molybdenum (space group Im$\bar{3}$m) was studied in TASK (remark: not checked against measurements), where its ballistic conductance per unit area across the (001) plane equals 1.26 ×10¹⁵ S/m², its ballistic conductance per unit area across the (110) plane equals 1.18 ×10¹⁵ S/m², its ballistic conductance per unit area across the (111) plane equals 1.23 ×10¹⁵ S/m² and its orientation-averaged ballistic conductance per unit area equals 1.23 ×10¹⁵ S/m².
CaCoSi (space group P4/nmm) (r2SCAN structure) was studied in PBEsol (remark: without dispersion, so weakly bound layers or chains may lie too far apart), where its ballistic conductance per unit area across the (001) plane equals 0.511 ×10¹⁵ S/m², its ballistic conductance per unit area across the (100) plane equals 0.426 ×10¹⁵ S/m², its ballistic conductance per unit area across the (110) plane equals 0.472 ×10¹⁵ S/m², its ballistic conductance per unit area across the (101) plane equals 0.473 ×10¹⁵ S/m² and its ballistic conductance per unit area across the (111) plane equals 0.482 ×10¹⁵ S/m².
Within PBEsol, Tl$_2$PdSe$_2$ (space group Pbam) (r²SCAN meta-GGA geometry, axes labelled b, a, c from longest to shortest) (remark: without dispersion, so weakly bound layers or chains may lie too far apart; it has a gap, or nearly one, in some functional, so may be no metal) is found to have a ballistic conductance per unit area across the (111) plane of 0.0566 ×10¹⁵ S/m².
Within r2SCAN with spin–orbit coupling, TaNiAs (space group Pnma) (r²SCAN geometry, b < a < c setting) is found to have a ballistic conductance per unit area across the (111) plane of 0.0916 ×10¹⁵ S/m².
La3Tl5 (space group Cmcm) (r2SCAN structure, axes b < a < c) was studied in r2SCAN with spin–orbit coupling, where its ballistic conductance per unit area across the (001) plane equals 0.178 ×10¹⁵ S/m², its ballistic conductance per unit area across the (100) plane equals 0.198 ×10¹⁵ S/m², its ballistic conductance per unit area across the (010) plane equals 0.183 ×10¹⁵ S/m², its ballistic conductance per unit area across the (110) plane equals 0.193 ×10¹⁵ S/m², its ballistic conductance per unit area across the (101) plane equals 0.189 ×10¹⁵ S/m² and its ballistic conductance per unit area across the (011) plane equals 0.196 ×10¹⁵ S/m².
Within r2SCAN with spin–orbit coupling, Ca$_2$Pd$_2$Ge (space group Fdd2) (r²SCAN meta-GGA geometry, axes labelled b, a, c from longest to shortest) is found to have a ballistic conductance per unit area across the (111) plane of 0.105 ×10¹⁵ S/m².
YNiGa$_2$ (space group Cmcm) (r2SCAN-optimized geometry with lattice parameters a < c < b) was studied in PBEsol, where its ballistic conductance per unit area across the (001) plane equals 0.307 ×10¹⁵ S/m², its ballistic conductance per unit area across the (100) plane equals 0.539 ×10¹⁵ S/m², its ballistic conductance per unit area across the (010) plane equals 0.340 ×10¹⁵ S/m², its ballistic conductance per unit area across the (110) plane equals 0.524 ×10¹⁵ S/m², its ballistic conductance per unit area across the (101) plane equals 0.498 ×10¹⁵ S/m² and its ballistic conductance per unit area across the (011) plane equals 0.361 ×10¹⁵ S/m².
Mo$_3$NiB$_3$ (space group Cmcm) (r2SCAN-relaxed structure, a < b < c) was studied in r2SCAN, where its ballistic conductance per unit area across the (001) plane equals 0.490 ×10¹⁵ S/m², its ballistic conductance per unit area across the (100) plane equals 0.488 ×10¹⁵ S/m², its ballistic conductance per unit area across the (010) plane equals 0.529 ×10¹⁵ S/m², its ballistic conductance per unit area across the (110) plane equals 0.503 ×10¹⁵ S/m², its ballistic conductance per unit area across the (101) plane equals 0.491 ×10¹⁵ S/m² and its ballistic conductance per unit area across the (011) plane equals 0.538 ×10¹⁵ S/m².